Calculated properties

We ran DFT-r2SCAN on Np2SrF11 (Ibam) and found that its density of states at the Fermi level with spin-orbit coupling is 0.73 per eV per atom.
When NiCoHf4P2 (Pm) is calculated with DFT-r2SCAN, the density of states at the Fermi level with spin-orbit coupling is 0.53 per eV per atom and the cohesive energy with SOC is 5.99 eV/atom.
When Au2Sr5Si2 (Cmce) is calculated with DFT-r2SCAN, the density of states at the Fermi level with spin-orbit coupling is 0.66 per eV per atom.
We ran DFT-r2SCAN on SnIn2Pd2RhLa3 (Amm2) and found that its density of states at the Fermi level with spin-orbit coupling is 0.69 per eV per atom.
When NbTe3 (Cmcm) is calculated with r²SCAN+rVV10, the density of states at the Fermi level with spin-orbit coupling is 0.35 per eV per atom.
We ran r²SCAN+rVV10 on Ga5As3Te3 (Pmm2) and found that its density of states at the Fermi level with spin-orbit coupling is 0.008 per eV per atom.
We ran DFT-r2SCAN on Sn6Ru4Gd (I-42m) and found that its density of states at the Fermi level with spin-orbit coupling is 0.59 per eV per atom.
We ran DFT-r2SCAN on Co2FeHf4 (R-3m) and found that its density of states at the Fermi level with spin-orbit coupling is 0.57 per eV per atom and its cohesive energy with SOC is 5.58 eV/atom.
When CrPt6Ag (P4/mmm) is calculated with DFT-r2SCAN, the density of states at the Fermi level with spin-orbit coupling is 0.99 per eV per atom.
We ran DFT-r2SCAN on ScHf3S6 (C2/m) and found that its density of states at the Fermi level with spin-orbit coupling is 0.47 per eV per atom and its cohesive energy with SOC is 5.83 eV/atom.
When Ca3Fe5Sn3O16 (Pm) is calculated with r²SCAN+U, the density of states at the Fermi level with spin-orbit coupling is 0.06 per eV per atom.
We ran r²SCAN+rVV10 on SbAs2 (C2/m) and found that its density of states at the Fermi level with spin-orbit coupling is 0.14 per eV per atom.
When AlAuSr (P-6m2) is calculated with DFT-r2SCAN, the density of states at the Fermi level with spin-orbit coupling is 0.59 per eV per atom.
We ran DFT-r2SCAN on Pt4Ba2Ge3Sb (P-4m2) and found that its density of states at the Fermi level with spin-orbit coupling is 0.52 per eV per atom.
When Zr3Co2PtAl3 (P-62m) is calculated with DFT-r2SCAN, the density of states at the Fermi level with spin-orbit coupling is 0.52 per eV per atom and the cohesive energy with SOC is 5.37 eV/atom.
We ran DFT-r2SCAN on PdCu2Tl3F9 (P-3m1) and found that its density of states at the Fermi level with spin-orbit coupling is 0.19 per eV per atom.